* 2H-aluminium nitride, Mo-on-Al substitution, charge +2, spin 1/2, about Cs symmetry, nucleus: Al with 4 N at 1.86 to 1.94 Å, 3.21 Å from the atom with the most spin, mean of 2 alike: DFT-HSE06 (remark: the isotropic part lacks core polarization) principal ²⁷Al hyperfine coupling of smallest magnitude 15.9 MHz, principal ²⁷Al hyperfine coupling of second-largest magnitude 16.4 MHz, largest-magnitude principal value of the ²⁷Al hyperfine tensor 21.8 MHz